Crystal	Symmetry	Case	Functional	¹⁷O A$_{iso}$ [MHz]	Uniaxial hyperfine constant b of the oxygen-17 nucleus (A∥ = a + 2b) [MHz]	C$_Q$(¹⁷O) [MHz]	EFG asymmetry parameter η	Voronoi atomic spin population ρ [electrons]	Spin-up minus spin-down s occupation in the atom's PAW sphere [electrons]
HfZrO$_4$ (hafnium zirconium oxide)	Pc	Sc on the Hf site paired with a H interstitial, polar orthorhombic phase, Hf and Zr in alternate (001) planes, charge +1, spin 1/2, about C1 symmetry, nucleus: O with 2 Zr at 2.04 to 2.14 Å and 1 Hf at 2.15 Å, 2.77 Å from the atom with the most spin	DFT-HSE06	-4.83	-4.26	2.19	0.73	0.022	0.001
monoclinic ZrO2	P21/c	Ir on Zr's site, charge +3, spin 2, about C1 symmetry, nucleus: O with 1 Ir at 1.92 Å and 2 Zr at 2.15 to 2.16 Å, 1.92 Å from the atom with the most spin	DFT-HSE06	-3.21	-4.97	-5.07	0.10	0.146	0.002